Simulation summary

formula; case; method; remark; length of the shortest aluminum–nickel bond [Å]; maximum Al–Ni bond length [Å]; aluminum–aluminum bond length [Å]; interatomic distance of the Al-N bond (substrate to adsorbate) [Å]
bare (110) face of NiAl; "surface Al atom (bonded to 6 Ni and Al, and to N of the adsorbate; 0.3 Å above the adsorbate-free surface's top heavy atom; one of 2 alike) beside intact adsorbed Sn(NMe2)4, coverage = 1.08/nm2"; r2SCAN+rVV10; partly dissociated, with a bond stretched by over 18%; 2.49; 2.72; 2.84; 1.98